DFT results

With RPBE on r²SCAN geometries, we obtain for the recoil ejection of SiH from the surface of Si(111), with one H on each top Si atom, then modified (added H: 1.7 per nm²) (center-of-mass impulse on SiH along the outward normal, with its Si atom 1.50 Å below the highest atom and 3 Si-Si bonds to the substrate, cell area 1.15 nm², T = 0 K) (remark: the same calculation in r2SCAN missed its lab check on differences between elements' cohesive energies) an energy required to fully detach neutral SiH without re-optimisation of either fragment of 6.40 eV.